Within DFT-HSE06, orthorhombic Cd1 Cs1 La1 Se3 in Cmcm is found to have a volume of 35.0 Å³/atom.
The Mg interstitial (Mg_i) in orthorhombic Ir1 La1 O3 in Pnma was studied in DFT-r2SCAN (remark: with the framework broken), where its binding energy of one added Mg atom equals -0.77 eV.